Simulation summary

Calculations on the Nb3Sn–CdS(000-1) interface with r2SCAN with HSE06 band edges (remark: this method failed its lab check) yield a φBn of 0.98 eV and a φBp of 1.18 eV.

With r2SCAN+rVV10 with HSE06 band edges, we obtain for Im-3m Cr(100) on Pnma YF3(010) (remark: this method failed a lab check: a barrier's change between two metals on one substrate) a φBn of 2.73 eV and a φBp of 7.59 eV.

Calculations on the Pd3Sn–InGaAs2(001) interface with r2SCAN with HSE06 band edges (remark: this method failed its lab check) yield a φBn of 0.00 eV and a φBp of 0.52 eV.

Calculations on BaAg2(011) deposited on MgF2(100) with r2SCAN+rVV10 with HSE06 band edges (remark: this method failed a lab check: a barrier's change between two metals on one substrate) yield a φBn of 1.15 eV and a φBp of 8.48 eV.

With r2SCAN+rVV10 with HSE06 band edges, we obtain for Pb(100) deposited on AlGa3N4(010) [wurtzite (11-20)] (remark: this method failed a lab check: a barrier's change between two metals on one substrate) a φBn of 1.58 eV and a φBp of 2.15 eV.

Calculations on the CuZn(110)–Ca-terminated CaSnO3(010) interface with r2SCAN+rVV10 with HSE06 band edges yield a φBn of 0.92 eV.

Calculations on NiSi(001) deposited on Y3Al5O12(110) with r2SCAN+rVV10 with HSE06 band edges (remark: this method failed a lab check: a barrier's change between two metals on one substrate) yield a φBn of 1.99 eV and a φBp of 4.26 eV.

With r2SCAN+rVV10 with HSE06 band edges, we obtain for Fm-3m Al(111) on C2/c Ta2O5(100) (remark: this method failed a lab check: a barrier's change between two metals on one substrate) a φBn of 0.34 eV and a φBp of 4.34 eV.

With r2SCAN+rVV10 with HSE06 band edges, we obtain for Fe(100) deposited on ZnAl2Se4(100) (remark: this method failed a lab check: a barrier's change between two metals on one substrate) a φBn of 1.65 eV and a φBp of 1.57 eV.

Calculations on WSe2 monolayer contacted by Pb(111) with r2SCAN+rVV10 with HSE06 band edges (remark: this method failed a lab check: a barrier's change between two contacts, against spectra) yield a φBn of 0.529 eV and a φBp of 1.221 eV.

Calculations on the Lu3Si5–CdTe(001) interface with r2SCAN with HSE06 band edges (remark: this method failed a lab check: a barrier's change between two contacts on one III–V crystal; this method failed a lab check: a barrier's change between two nitrides or other such compounds on Si or Ge) yield a φBn of 0.29 eV and a φBp of 0.96 eV.

Calculations on α-In2Se3 monolayer (tetrahedral In down) contacted by Pb(111) with r2SCAN+rVV10 with HSE06 band edges (remark: this method failed a lab check: a barrier's change between two contacts, against spectra) yield a φBn of 0.091 eV and a φBp of 1.446 eV.

With r2SCAN+rVV10 with HSE06 band edges, we obtain for ThP(100) deposited on La3TaO7(001) (remark: this method failed a lab check: a barrier's change between two metals on one substrate) a φBn of 1.00 eV and a φBp of 3.93 eV.

Calculations on the Ti5Si3–3C-SiC(001) interface with r2SCAN with HSE06 band edges (remark: this method failed its lab check) yield a φBn of 0.46 eV and a φBp of 1.76 eV. Experimentally, Ti5Si3 on SiC (α) has a Schottky barrier for electrons of 0.9 eV (n-type, polycrystalline silicide contact).

Calculations on Ir(001) on Sb2O3(100) (valentinite structure) with r2SCAN+rVV10 with HSE06 band edges yield a φBn of 1.79 eV.

Calculations on Ta2C(01-11) deposited on Te2SO7(110) with r2SCAN+rVV10 with HSE06 band edges (remark: this method failed a lab check: a barrier's change between two metals on one substrate) yield a φBn of 1.06 eV and a φBp of 3.77 eV.